Simulation summary

PBEsol gives InBNSb (R3m) a unit-cell parameter a of 3.617 Å, a c-axis lattice parameter of 18.10 Å, a density of 6.351 g/cm^3, a mean nearest-neighbour distance of 1.885 Å and a shortest interatomic contact of 1.514 Å.

PET-OMAD-S (machine-learned potential) gives a neutral scandium antisite on the copper site in ScCu2InO4 (P-3m1, no. 164) (-1% biaxial (0001) strain, 32-atom supercell, elemental reference states) a ΔEf of -1.84 eV.

revTPSS gives Si3Ge2Sn (P3m1, no. 156) (remark: doubtful: it includes the strain energy of another functional's geometry) a formation enthalpy of 0.10 eV atom⁻¹.

rev-vdW-DF2 gives a two-dimensional crystal of ReAg2Cl6 (R-3, no. 148) (2-layer stack) a cleaving energy of 0.28 J m⁻².

PBE gives the (0001) surface plane of Hf (P6/mmm, no. 191) (7.1 Å thick film) (remark: doubtful: it includes the strain energy of another functional's geometry) a specific surface energy of 1.68 J m⁻².

PBEsol predicts that a mercury dopant on an indium site in a sheet of InTe (1/18 substitution) has a unit-cell parameter a of 4.312 Å, a distance between the outermost atomic planes of 5.571 Å, a ⟨dNN⟩ (dopant site, 4-fold coordination) of 2.798 Å and a relative change in area per atom of 1.077 %.

r2SCAN predicts that a lithium dopant on a zinc site in Mg3ZnO4 (Pm-3m, no. 221) (1/4 substitution) has a unit-cell parameter a of 4.199 Å, a ⟨dNN⟩ (dopant site, 6-fold coordination) of 2.137 Å and a relative change in mean atomic volume of -1.394 %.

MACE-MPA-0 (machine-learned potential) gives the (001) surface plane of Pt2Pd3 (Immm, no. 71) (13.9 Å thick film) a specific surface energy of 1.76 J m⁻².